Computed values

PBEsol on rescaled r2SCAN geometries run on Ta2C (space group P-3m1), Cl trapped at a vacancy of Ta, Cl next to 3 Ta and 3 C (remark: not checked against measurements; the lowest interstitial has a host atom off its site, which may take a high barrier to reach; in the undisturbed crystal it would dissolve less, bind to vacancies more strongly and perhaps move faster) finished: interstitial Cl–vacancy binding energy without zero-point correction (positive = attractive) = 5.54 eV, energy released when the vacancy captures an interstitial Cl atom (positive if exothermic, with r²SCAN zero-point correction) = 5.55 eV